First-principles data

When SbAsP6 in No. 6 is calculated with PET-OMat-S (machine-learned potential) (remark: doubtful: it includes the strain energy of another functional's geometry), the ΔE_mix vs. R3m AsP3 and R3m SbP3 is 4.408 meV/atom. We ran r2SCAN meta-GGA on AgCu6 in No. 148 and found that its calculated band gap E_g is 0.00 eV. We ran r2SCAN meta-GGA on the (11-20) surface plane of Ti3AgTe6 in No. 148 (9.8 Å slab) (remark: doubtful: it includes the strain energy of another functional's geometry) and found that its specific surface energy is 0.36 J/m². When Ag7Au in No. 2 is calculated with PET-OMat-S (machine-learned potential), the volume is 17.8 Å^3/atom. When the (11-20) surface plane of Hf4SbAs2P in No. 187 (9.4 Å slab) is calculated with HSE06 hybrid DFT (remark: doubtful: it includes the strain energy of another functional's geometry), the specific surface energy is 1.53 J/m². When a neutral tantalum vacancy in TaNb6 in No. 139 (supercell of 35 atoms, under tantalum-rich conditions) is calculated with HSE06 hybrid DFT (remark: doubtful: it includes the strain energy of another functional's geometry), the formation enthalpy is 2.97 eV. When Li9SbAs2 in No. 71 is calculated with WC (remark: doubtful: it includes the strain energy of another functional's geometry), the ΔE_mix vs. Fm-3m Li3Sb and Fm-3m Li3As is 11.18 meV/atom. When arsenic on the oxygen site (4-fold site) in KSbP2O8 in No. 148 (1 out of 32) is calculated with HSE06 hybrid DFT (remark: doubtful: it includes the strain energy of another functional's geometry), the substitutional energy is 5.85 eV. When MgYPt2 in No. 225 is calculated with SevenNet-l3i5 (machine-learned potential), the E_form is -1.02 eV atom⁻¹. When NbPd2 in No. 71 is calculated with HSE06 hybrid DFT, the density of states N(E) averaged over approximately E_F ± 0.4 eV is 0.502 states/eV per atom. When a neutral cobalt vacancy (next to 3 Ag, 6 Co and 3 Cu) in Co2Ag2Cu in No. 160 (35-atom simulation cell, with respect to the elemental phases) is calculated with DFT (PBEsol), the formation enthalpy is 0.99 eV. When a neutral gold-on-magnesium antisite in MgAu3Cu in No. 15 (30-atom simulation cell, with respect to the elemental phases) is calculated with HSE06 hybrid DFT (remark: doubtful: it includes the strain energy of another functional's geometry), the formation enthalpy is 1.33 eV. When carbon on the nitrogen site (site 3 of 3) in SrCaTi2N4 in No. 99 (1 out of 16) is calculated with optPBE-vdW, the calculated largest spacing between adjacent energy levels near the Fermi level is 0.728 eV and the calculated electronic gap between occupied and empty levels is 0.000 eV. We ran DFT (PBEsol) on the (001) surface plane of MgPd2 in No. 62 (4.1 Å slab) and found that its calculated band gap E_g is 0.00 eV. We ran SCAN+rVV10 on the (110) surface plane of MoIr in No. 123 (7.7 Å slab) and found that its calculated band gap E_g is 0.00 eV. In the lab, bulk MoIr (Pmma) shows a band gap of 0 eV (a metal, no gap). When KTaO3 in No. 15 is calculated with r2SCAN meta-GGA, the length of lattice vector a is 11.49 angstrom, the b-axis lattice constant is 10.66 angstrom and the lattice constant c is 5.247 angstrom. We ran r2SCAN meta-GGA on the (010) surface plane of LaY5As6 in No. 12 (6.2 Å slab) and found that its average distance from each atom to its closest neighbor is 2.892 angstrom, its z_max − z_min of the slab's atomic positions is 4.360 angstrom and its smallest interatomic separation is 2.830 angstrom. When Fe6Ga2Al in No. 12 is calculated with SevenNet-l3i5 (machine-learned potential) (remark: without LO-TO splitting), the top zone-centre optical mode is 303 cm^-1. When indium on the lead site in PbSi3 in No. 115 (1 out of 8) is calculated with WC, the density of states N(E) averaged over approximately E_F ± 0.4 eV is 0.195 states/eV per atom. We ran HISS on Nb2VS6 in P-31m and found that its highest spin magnetic moment among all atomic sites is 2.199 Bohr magnetons. We ran r2SCAN meta-GGA on Ti2Pt12ZnGa in No. 139 and found that its volume is 15.0 Å^3/atom. We ran DFT (PBEsol) on a neutral thallium vacancy (site 2 of 2) in RbYTl2Cl6 in No. 146 (cell size N_atoms = 30) and found that its average outward displacement of the defect's nearest neighbors is 0.198 angstrom and its maximum atomic displacement in the host lattice is 0.414 angstrom. We ran HSEsol on a (0001) surface slab of AuCu2Sn4 (with a thickness of about 9 Å, orientation given in the ordered crystal's own axes) (remark: doubtful) and found that its electron work function is 4.48 eV. We ran GAM on Sc6ZnAl5 in No. 65 and found that its density of states N(E) averaged over approximately E_F ± 0.4 eV is 0.503 states/eV per atom. When lead on the indium site (12-fold site) in LaFeIn5 in No. 123 (1 out of 20) is calculated with r2SCAN meta-GGA (remark: not the ground state), the length of lattice vector a is 4.700 angstrom, the lattice constant c is 7.784 angstrom, the mean distance between the dopant and its 12 nearest neighbours is 3.379 angstrom and the relative change in volume per atom is 0.670 %. We ran DFT (PBEsol) on Hf substituting for Ni in LaNiO3 in R-3c (25% Hf) and found that its density of states N(E) averaged over approximately E_F ± 0.4 eV is 0.247 states/eV per atom, its spin polarisation near the Fermi level is 2.42 %, its total spin magnetic moment of the cell is 3.434 Bohr magnetons and its highest spin magnetic moment among all atomic sites is 1.054 Bohr magnetons. We ran HSE06 hybrid DFT on a neutral nitrogen vacancy in ZrTiN2 in No. 141 (cell size N_atoms = 32) and found that its density of states N(E) averaged over approximately E_F ± 0.4 eV is 0.337 states/eV per atom. When the (101) surface plane of MgY5Sc4 in No. 123 (10.2 Å slab) is calculated with HSEsol, the density of states N(E) averaged over approximately E_F ± 0.2 eV is 1.146 states/eV per atom. When a neutral niobium-on-titanium antisite (next to 6 Al, 2 Nb and 6 Ti) in Ti3Nb2Al2 in No. 166 (cell size N_atoms = 28) is calculated with r2SCAN meta-GGA, the average outward displacement of the defect's nearest neighbors is 0.007 angstrom and the maximum atomic displacement in the host lattice is 0.021 angstrom. When lead on the antimony site in Pd6SiSb2 in No. 157 (1 out of 12) is calculated with r2SCAN meta-GGA, the length of lattice vector a is 7.002 angstrom, the lattice constant c is 3.488 angstrom, the mean distance between the dopant and its 9 nearest neighbours is 2.840 angstrom and the relative change in volume per atom is 0.069 %. We ran DFT-LDA on Ga5PAs3Sb in No. 44 and found that its electron effective mass is 0.03 mₑ. When Li2HgHF6 in No. 12 is calculated with HSE06 hybrid DFT (remark: doubtful: it includes the strain energy of another functional's geometry), the E_form is -1.97 eV atom⁻¹.